trigonal VRhRbCl6 in P312 by r2SCAN+U+rVV10 shifted to the HSE06 gap => long-wavelength limit of the optical refractive index n∞ 1.92, ε_inf 3.68, index of refraction n for 589 nm light 2.52, optical birefringence (λ → ∞) 0.137, double refraction for 589 nm light 0.962, direct absorption onset at α = 1 μm⁻¹ 2.01 eV
monoclinic Sn3Au2Ca in C2/m by r²SCAN => N_3d(EF) of Ca in states/(eV·Ca atom) 0.29, N_5d(EF) of Au in states/(eV·Au atom) 0.080, N_5s(EF) of Sn in states/(eV·Sn atom) 0.069, N_5p(EF) of Sn in states/(eV·Sn atom) 0.43
orthorhombic AgYSrSe2S in Cmcm by r²SCAN => bulk modulus K 53 GPa
Tl2Ag2HfSe4 in C2/m by r2SCAN+rVV10 => calculated smallest direct gap including spin–orbit coupling (SOC) 0.78 eV